Crystal	Space group	System	Method	Remark	Defect formation energy [eV]
MgPbSnS3	P3m1	neutral Pb-on-Sn antisite (Pb(Sn)), 24-atom supercell, elemental reference states	r2SCAN+SOC	-	-0.32
AuNiBi	F-43m	neutral Au-on-Bi antisite (Au(Bi)), 24-atom supercell, elemental reference states	OFR2	-	0.88
MgSc3Fe8	R3m	neutral Sc monovacancy (V(Sc)) (next to 12 Fe, 3 Mg and 1 Sc), 36-atom supercell, elemental reference states	DFT (PBEsol)	-	3.92
In6P5As	Pmm2	neutral In monovacancy (V(In)) (site 2 of 4), 24-atom supercell, elemental reference states	PET-OMat-S (machine-learned potential)	-	4.05
disodium hexatitanate (Na2Ti6O13)	C2/m	neutral Ti-on-Na antisite (Ti(Na)), 42-atom supercell, elemental reference states	r2SCAN+D3(BJ)-ATM	-	1.50
Ba3Ru2BiO9	P-3m1	neutral O monovacancy (V(O)) (next to 2 Ru), 30-atom supercell, elemental reference states	DFT (PBEsol)	-	3.85
HgZn4S5	I-4	neutral interstitial H atom (H(i)), 30-atom supercell, elemental reference states	DFT (r2SCAN)	-	1.89
MgZn3S2Te2	Pm	neutral Te monovacancy (V(Te)) (next to 1 Mg and 3 Zn), 32-atom supercell, elemental reference states	DFT (r2SCAN)	-	2.74
SnPtS4	P-3m1	neutral interstitial H atom (H(i)), 36-atom supercell, elemental reference states	DFT-LDA	doubtful: it includes the strain energy of another functional's geometry	0.42
HfZrS4	-	neutral Zr monovacancy (V(Zr)) in a sheet, 24-atom supercell, elemental reference states	r2SCAN+D3(BJ)-ATM	doubtful: it includes the strain energy of another functional's geometry	8.08
GeS	-	neutral Ge vacancy in a sheet, 32-atom cell, Ge-rich	DFT (PBEsol)	-	2.17
La2AuSb4	P-4m2	neutral Au monovacancy (V(Au)), 28-atom supercell, elemental reference states	DFT (PBEsol)	-	1.14
TiSi	Cmmm	neutral Si vacancy, 32-atom cell, Ti-rich	WC	doubtful: it includes the strain energy of another functional's geometry	1.02
Cs2AsTe3	P21/c	neutral Cs self-interstitial (Cs(i)), 24-atom supercell, elemental reference states	PBEsol+D3(BJ)	doubtful: it includes the strain energy of another functional's geometry	-1.45
Sr3Fe2SnO9	P-3	neutral Sr monovacancy (V(Sr)) (site 1 of 2), 45-atom supercell, elemental reference states	DFT (r2SCAN)	-	8.99
SnGeSSe3	P3m1	neutral S-on-Sn antisite (S(Sn)) (next to 3 S and 3 Se), 36-atom supercell, elemental reference states	r2SCAN+D3(BJ)	-	2.60
β-bismuth(I) iodide	-	neutral I monovacancy (V(I)) (site 1 of 2), Bi-rich limit, 24-atom supercell	DFT-LDA	doubtful	1.31
La2Cu4AlSn3	P-4m2	neutral Al-on-La antisite, 30-atom cell, from the pure elements	MACE-MPA-0 (machine-learned potential)	-	3.61
calcium titanium trioxide (CaTiO3)	Imma	neutral O monovacancy (V(O)) (3-fold site), 40-atom supercell, elemental reference states	DFT (r2SCAN)	-	5.85
Sr2Pt4AlGe3	P-4m2	neutral Ge monovacancy (V(Ge)) (5-fold site), 30-atom supercell, elemental reference states	r2SCAN+D3(BJ)+SOC	doubtful: it includes the strain energy of another functional's geometry	2.11
Ga2Ti2O7	P21/c	neutral Ti monovacancy (V(Ti)), 44-atom supercell, elemental reference states	DFT (PBEsol)	-	12.53
Ru5Pt	P-62m	neutral Ru monovacancy (V(Ru)) (next to 3 Pt and 9 Ru), Ru-rich limit, 36-atom supercell	DFT (PBEsol)	-	2.61
HgZn2Se2Te	P3m1	neutral Se-on-Hg antisite, 24-atom cell, from the pure elements	r2SCAN+D3(BJ)+SOC	doubtful: it includes the strain energy of another functional's geometry	1.96
Ta5Ru6Pt	C2/m	neutral Ru monovacancy (V(Ru)) (next to 1 Pt, 5 Ru and 7 Ta), 24-atom supercell, elemental reference states	MS0	doubtful: it includes the strain energy of another functional's geometry	2.35